DFT results

Crystal	Space group	System	Method	DOS near E_F (about ±0.4 eV) [states/eV per atom]	Spin polarisation near the Fermi level [%]	Largest atomic spin magnetic moment [μ_B]	avg. in-plane stress (+ = tension) [GPa]
rhombohedral Mn2FeTe3	R32, no. 155	-2.25% biaxial strain in the (0001) plane, other dimensions held	DFT-PBE	1.033	-39.72	3.472	-2.881